Computed values

Crystal	Space group	Theory	Mean distance from Si to its 12 nearest neighbours [Å]
Zr$_{4}$Ti$_{4}$Zn$_{4}$Ga$_{3}$Si	I222	PBEsol	2.840
TiTaNi$_{2}$Al$_{2}$Si$_{2}$	Pmm2	r2SCAN	2.694